First-principles data

Calculations on H6InGaN2F6 (Cm) with DFT (r2SCAN) yield an average distance between Ga and its 6 nearest neighbours of 1.927 angstrom and an average distance between In and its 6 nearest neighbours of 2.107 angstrom.
With DFT (r2SCAN), we obtain for Sr2AlGaP4O16 (C2/m) an average distance between Ga and its 6 nearest neighbours of 1.948 angstrom and an average distance between Al and its 6 nearest neighbours of 1.883 angstrom.
With DFT (PBEsol), we obtain for PuZnGa (Imma) an average distance between Ga and its 6 nearest neighbours of 2.704 angstrom.
With DFT (r2SCAN), we obtain for La2Ir2Ga3 (C2/m) an average distance between Ga and its 6 nearest neighbours of 2.720 angstrom.
With DFT (r2SCAN), we obtain for Al3GaSb4O16 (C2) an average distance between Ga and its 6 nearest neighbours of 1.992 angstrom and an average distance between Al and its 6 nearest neighbours of 1.934 angstrom.
With hybrid DFT (HSE06), we obtain for Ga5ScN6 (C2/m) an average distance between Ga and its 6 nearest neighbours of 2.123 angstrom.
With hybrid DFT (HSE06), we obtain for Sc2In2AlGa2N7 (Cm) an average distance between Ga and its 6 nearest neighbours of 2.192 angstrom and an average distance between Al and its 6 nearest neighbours of 2.130 angstrom.
Calculations on Sc2In2Al2GaN7 (Cm) with hybrid DFT (HSE06) yield an average distance between Ga and its 6 nearest neighbours of 2.188 angstrom and an average distance between Al and its 6 nearest neighbours of 2.137 angstrom.
Calculations on Zr4Ni8AlGaSb2 (C2/m) with DFT (r2SCAN) yield an average distance between Ga and its 6 nearest neighbours of 2.480 angstrom and an average distance between Al and its 6 nearest neighbours of 2.472 angstrom.
With DFT (PBEsol), we obtain for Al3Ga5P4As4 (P-1) an average distance between Ga and its 6 nearest neighbours of 2.609 angstrom.